[PBEsol+SOC] AgTaW₂ intermetallic (Cmm2, #35): density of states within about 0.2 eV of the Fermi level = 0.621 states/eV per atom, mean Fermi velocity = 4.639 10⁵ m/s
[r2SCAN] SrAl2Ge2 (P-3m1), on the lattice of SrAl2Si2: density of states within about 0.2 eV of the Fermi level = 0.059 states/eV per atom
[PBEsol] α-molybdenum diboride (P6/mmm, #191), under 4 GPa: density of states within about 0.2 eV of the Fermi level = 0.476 states/eV per atom, mean Fermi velocity = 6.670 10⁵ m/s, Drude plasma energy (mean over directions) = 8.435 eV, Drude plasma energy (in the basal plane) = 8.056 eV, Drude plasma energy (along c) = 9.146 eV, resistivity times mean free path, ρλ (mean over directions) = 5.110 10⁻¹⁶ Ω m²
[vdW-DF-cx] tungsten tantalum nitride (WTaN₂) (P3m1, #156), keeping the WMoN₂ lattice: density of states within about 0.2 eV of the Fermi level = 0.752 states/eV per atom, mean Fermi velocity = 2.687 10⁵ m/s
[r2SCAN] tungsten ruthenium nitride (WRuN) (R3m, #160): density of states within about 0.2 eV of the Fermi level = 0.477 states/eV per atom, mean Fermi velocity = 3.532 10⁵ m/s, Drude plasma energy (mean over directions) = 3.914 eV, Drude plasma energy (in the basal plane) = 4.286 eV, Drude plasma energy (along c) = 3.035 eV, resistivity times mean free path, ρλ (mean over directions) = 12.54 10⁻¹⁶ Ω m²
[PBE] CaF2-type cobalt disilicide, under 20 GPa: density of states within about 0.2 eV of the Fermi level = 0.314 states/eV per atom, mean Fermi velocity = 7.884 10⁵ m/s
[LDA] Al₂PAs (R3̄m, #166): density of states within about 0.2 eV of the Fermi level = 0.320 states/eV per atom, mean Fermi velocity = 7.182 10⁵ m/s
[PBE] L12-ordered Au₃Cu (remark: doubtful): density of states within about 0.2 eV of the Fermi level = 0.267 states/eV per atom
[optB86b-vdW] W₂RhAl₅ intermetallic (P4/mmm, #123): density of states within about 0.2 eV of the Fermi level = 0.652 states/eV per atom
[PBE] hcp Mg (P63/mmc): density of states within about 0.2 eV of the Fermi level = 0.432 states/eV per atom, Drude plasma energy (mean over directions) = 7.755 eV, Drude plasma energy (in the basal plane) = 7.542 eV, Drude plasma energy (along c) = 8.164 eV, resistivity times mean free path, ρλ (mean over directions) = 9.406 10⁻¹⁶ Ω m², resistivity times mean free path, ρλ (in the basal plane) = 9.864 10⁻¹⁶ Ω m²
[PBE] B2 IrAl (Pm3̄m, #221) (remark: doubtful): density of states within about 0.2 eV of the Fermi level = 0.263 states/eV per atom
[r2SCAN] Pt₂CuAg intermetallic (P4/mmm, #123): density of states within about 0.2 eV of the Fermi level = 0.692 states/eV per atom, mean Fermi velocity = 4.719 10⁵ m/s
[r2SCAN] tetragonal yttrium dicarbide (I4/mmm, #139): density of states within about 0.2 eV of the Fermi level = 0.249 states/eV per atom, mean Fermi velocity = 9.603 10⁵ m/s, Drude plasma energy (mean over directions) = 6.955 eV, Drude plasma energy (in the basal plane) = 6.413 eV, Drude plasma energy (along c) = 7.928 eV, resistivity times mean free path, ρλ (mean over directions) = 10.66 10⁻¹⁶ Ω m²
[LDA] ZrIn (P4/nmm), on the lattice of ZrAg: density of states within about 0.2 eV of the Fermi level = 1.126 states/eV per atom, mean Fermi velocity = 3.175 10⁵ m/s
[PBEsol] zirconium hafnium carbide (Zr₂HfC) (P6₃/mmc, #194): density of states within about 0.2 eV of the Fermi level = 0.527 states/eV per atom, shear modulus (Hill average) = 77.20 GPa, Young's modulus (Hill average) = 193.3 GPa, elastic constant C11 = 270.2 GPa, elastic constant C12 = 79.37 GPa, elastic constant C13 = 66.96 GPa
[PBEsol] Zr₂HfCN₂ (I4/mmm, #139): density of states within about 0.2 eV of the Fermi level = 0.255 states/eV per atom, shear modulus (Hill average) = 183.7 GPa, Young's modulus (Hill average) = 447.1 GPa, elastic constant C11 = 502.5 GPa, elastic constant C12 = 182.7 GPa, elastic constant C13 = 108.6 GPa